4H-SiC [P63mc], interstitial C next to interstitial H, 4H polytype, charge +1, Cs symmetry, local vibrational mode: the 2nd highest of 6, mainly a stretch of C-C by r2SCAN => isotope shift of the harmonic wavenumber (D in place of the defect's H) -9.0 cm-1, harmonic H/D wavenumber ratio (D in place of the defect's H) 1.006, isotope shift of the harmonic wavenumber (¹³C in place of ¹²C at the defect's C) -21.5 cm-1, isotope shift of the harmonic wavenumber (¹³C in place of ¹²C at a C 1.34 Å from the defect's C) -32.2 cm-1
amorphous form of InGaZnO₄, O atom (of a hydroxyl; neighbours In at 2.12 Å (which has 6 O), In at 2.13 Å (6 O); H at 0.963 Å; 0.96 Å from the defect) at interstitial H (charge +1; as a hydroxyl; nearest metals In at 2.6 Å, In at 2.7 Å, Ga at 3.0 Å, Ga at 3.0 Å and Zn at 3.4 Å) by r²SCAN with a full core hole (remark: such values missed their lab check; a learned potential made the glass) => shift of the onset of the O K-edge absorption (relative to the same atom without the defect) 1.46 eV, shift of the centroid of the O K-edge absorption (relative to the same atom without the defect) 0.96 eV
the Al-rich antiphase boundary on (1 0 0) with displacement vector 1/2[1 -1 1] in CsCl-type NiAl by r2SCAN (remark: not checked against measurements) => antiphase boundary energy (at the chemical potential of elemental Al) 0.200 J/m²
SiHI₂(a) → SiI₂(a) + H(a) on CoSi(100)-Co/Si by rev-vdW-DF2 (remark: this method missed its lab check) => activation barrier from the adsorbed reactant 0.02 eV
3R-moly disulfide, Cᵢ defect by r²SCAN+rVV10 => Bader charge of the C atom (defect charge 0) -1.12 e
(2×1) phase of H-covered Si(001), reaction SiH2(g) + H* → SiH3* (insertion in a surface bond) at a surface Si atom, 2.36 nm² cell by rev-vdW-DF2//r²SCAN+rVV10 (remark: not checked against measurements; a structure isn't fully relaxed) => reaction energy (from the separated reactants to the product) -2.75 eV
reaction InHF(g) + e⁻ → InH⁺(g) + F(g) + 2e⁻ by r²SCAN-D4//ωB97X-D3(BJ) (remark: not checked against measurements) => thermochemical threshold energy at 0 K 11.70 eV
CF₃CCHC(CF₃)O adsorbed on Al-terminated theta-CuAl₂(001) by rev-vdW-DF2 (remark: the surface itself rearranges; some starts fell apart, so it may be short-lived) => shortest bond from adsorbate O to surface Al 1.88 Å, shortest bond from adsorbate C to surface Al 2.02 Å, O-C bond length within the adsorbate 1.50 Å, longest C-C bond length within the adsorbate 1.52 Å, longest C-F bond length within the adsorbate 1.38 Å
(101) surface of α-cristobalite SiO₂ with 4.9 Q³ silanols/nm², band of the O-H stretch of OH bonded to Si (one mode per cell) at the reacting site after the step O-SiH2I* + H2O → O-SiH2(OH)* + HI (earlier: SiH2I2 binds at O-H and loses I as HI), 1.6 nm² cell by r²SCAN+rVV10 (remark: the product may have lower forms) => mean length of the stretching bonds 0.965 Å, Cartesian force constant between the bond's two atoms (along the bond) 48.8 eV/Å²
the Σ9 (111)/(-1-15)[1-10] asymmetric tilt grain boundary in bcc Nb by r²SCAN + Landauer transport (remark: this method missed its lab check; may not be converged) => specific resistance 0.806 fΩ m², mean electron reflection probability (incident from the (111) grain) 60.0 %, mean electron reflection probability (incident from the (-1-15) grain) 61.1 %, Landauer conductance per area 0.7505 ×10¹⁵ S/m²
O vacancy near the a-HfO₂/monolayer-MoS₂ interface, 1.1 Å into the amorphous HfO2 from interface 1, at a site bonded to 2 Hf by TASK (remark: one site in one model; shallow levels aren't counted; the defect moves or rebonds away from this site; a lower structure may be missing) => stable charge across the gap of monolayer MoS2 2 e
a-In–Ga–Zn–O with cation ratio In:Ga:Zn = 5:1:6, H atom (neighbours Zn at 1.68 Å (which has 4 O), Zn at 1.99 Å (4 O); nearest O at 2.35 and 2.55 Å) at interstitial H (charge 0; as H on metal; nearest metals Zn at 1.7 Å, Zn at 2.0 Å, Zn at 2.5 Å, In at 2.6 Å and Zn at 3.0 Å) by LAK on r²SCAN geometries (remark: a learned potential made the glass; the structure isn't a minimum in HSE06; this form is never the stable one in HSE06) => isotropic ¹H hyperfine coupling 599 MHz, principal ¹H hyperfine value (smallest in size) 597 MHz, principal ¹H hyperfine value (middle in size) 599 MHz, principal ¹H hyperfine value (largest in size) 600 MHz
Mg-alloyed layered hexagonal ZnO (buckling fixed at zero) with an overall Mg cation fraction of 50% and doped and undoped layers alternating along the c axis, stress-free, Zn24Mg24O48 cell by r2SCAN (remark: not checked against measurements) => energy relative to the wurtzite phase 11.3 meV per formula unit
clean Ir(111), Mo atom (in ClMoO2; bonded to 2 O and Cl, and to Ir of the surface) of the adsorbed product of the step MoO2Cl2 → MoO2Cl* + Cl*, coverage 0.98 per nm² by r²SCAN on r²SCAN+rVV10 geometries (remark: the product may have lower forms) => Bader charge of Mo (ground state) 2.00 e, Bader charge of Mo (with the core hole, counting its charge) 1.55 e, adsorbate's gain of Bader electrons with the core hole (which overstates the charge transfer) 1.17
W(C₂H₄)Cl₄ adsorbed on the W(110) surface by rev-vdW-DF2 (remark: this method missed its lab check; some starts fell apart, so it may be short-lived) => formation energy (against W(s), CH4(g), HCl(g) and H2(g)) -4.36 eV
the reaction AlH(CH3)2Cl* + TiCl3* → Al(CH3)2Cl* + TiHCl3* on Al-terminated γ-TiAl(110) by optB88-vdW//rev-vdW-DF2 (remark: this method puts whole depositions too far uphill; a bond is so stretched that an adsorbate may be little more than its pieces) => reaction energy (each species adsorbed separately) -0.52 eV
polar o-HfO₂ with 3.12% of the cations replaced by Pb and 1.56% of the O sites left vacant as compensation, stress-free, one quasi-random Hf31PbO63 cell, single domain, axis 1 the long one and 3 along the polarization as counted from fluorite by r²SCAN+rVV10 (remark: not checked against measurements) => piezoelectric constant d33 -1.9 pm/V, piezoelectric constant d31 -2.6 pm/V, piezoelectric constant d32 -2.5 pm/V, piezoelectric constant d15 -2.5 pm/V, piezoelectric constant d24 6.5 pm/V, piezoelectric constant d33,f of a clamped film (along c) -3.46 pm/V
gas-phase reaction ZrCl3(NEt2) → ZrCl3(NHEt) + C2H4 by PBE0-D3(BJ) => magnitude of the transition state's imaginary frequency 1707 cm-1, C-H distance in the transition state (breaking bond) 1.292 Å, N-C distance in the transition state (breaking bond) 2.274 Å, N-H distance in the transition state (forming bond) 1.528 Å
antipolar orthorhombic HfO₂ (Pbca) with 6.25 cat.% Y, 3.12 cat.% Ti and charge-compensating oxygen vacancies (1.56% of O sites), stress-free, one quasi-random Hf29Y2TiO63 cell by r²SCAN+rVV10 (remark: not checked against measurements) => theoretical band gap (counting any defect levels) 3.62 eV
one W atom on free-standing graphene with a single C vacancy under 2% biaxial tensile strain, where it lands by r²SCAN+rVV10 (remark: this method missed its lab check) => distance from the sheet's mid-plane 1.27 Å
hydrogen atom adsorbed on the clean (100) facet of TiN, coverage 0.86 per nm² by r²SCAN+rVV10 => net Bader charge on the adsorbate -0.53 e, work function change on adsorption 0.51 eV, magnitude of the adsorbate's Hirshfeld spin moment 0.00 μB
gas-phase DEA channel Co(SiH₃)(CO)₂ + e⁻ → Co(CO)₂⁻ + SiH₃ by r²SCAN-D4//ωB97X-D3(BJ) (remark: not checked against measurements; a ground state's spin is unsure) => thermochemical threshold energy at 0 K 0.76 eV
isolated neutral Cr–Kr atom pair, lowest electronic state found, positive if the Kr end is positive by scalar-relativistic r²SCAN => dipole moment (2 Å apart) 3.65 D, dipole moment (2.2 Å apart) 3.28 D, dipole moment (2.4 Å apart) 2.80 D, dipole moment (2.6 Å apart) 2.29 D, dipole moment (2.8 Å apart) 1.79 D, dipole moment (3 Å apart) 1.36 D
gaseous CHF2CHF, name: 1,2,2-trifluoroethyl radical by CCSD(T)//ωB97X-D3(BJ) => adiabatic ionization energy 9.26 eV